DFT (PBEsol) run on spinel Na₂WO₄ finished: calculated band gap = 5.0 eV
LDA (VWN) run on YTaO4 (P-4m2) finished: hole mass (harmonic mean over directions) = 1.327 m_e
HSE06@PBE run on orthorhombic SnWO₅ (Pmn2₁) finished: calculated smallest direct gap = 3.043 eV
PET-OMat-S (machine-learned potential) run on Ta2Nb4CN2 (C2), -0.5% uniaxial strain along [001] finished: volume = 14 Å³ per atom
SevenNet-l3i5 (machine-learned potential) run on orthorhombic ordered Zr₀.₂₅Hf₀.₇₅Si₂ (Amm2) (remark: without LO-TO splitting) finished: top optical phonon = 411 cm⁻¹
SevenNet-0 (machine-learned potential) run on rhombohedral IrCo₃Si₄ (R3) finished: bulk modulus = 205 GPa
DFT-LDA run on tetragonal La₃Ti₂RuO₉ (P4/mmm), external pressure of 16 GPa finished: lattice constant a = 3.824 Å, lattice constant c = 11.30 Å, density = 7.613 g/cm³, mean distance to the nearest neighbour = 2.033 Å, mean distance from the Ru site to its 6 nearest neighbours = 1.914 Å
DFT (PBEsol) run on MgGeAs2 (I-42d) finished: calculated smallest direct gap = 0.689 eV
r2SCAN meta-GGA run on monoclinic ordered Zr₀.₂₅Ti₀.₇₅Si₀.₅Ge₀.₅ (Pm), -0.8% biaxial strain parallel to (010) finished: longest distance from Zr to its first shell of neighbours = 2.957 Å, strain normal to the (010) plane = 0.580 %
rev-vdW-DF2 run on PtPdTe4 (P2/m) finished: lattice constant a = 5.205 Å, lattice constant b = 4.072 Å, lattice constant c = 7.056 Å, density = 9.015 g/cm³, mean distance to the nearest neighbour = 2.714 Å, β of the conventional cell = 90.25 °
DFT (PBEsol) run on Co2Ni3Si10 (Immm) finished: lattice constant a = 3.777 Å, lattice constant b = 5.336 Å, lattice constant c = 18.89 Å, density = 5.014 g/cm³, mean distance to the nearest neighbour = 2.288 Å, shortest distance from Ni to its first shell of neighbours = 2.300 Å
r2SCAN meta-GGA run on Al3SbAs2 (P3m1) finished: calculated smallest direct gap = 1.208 eV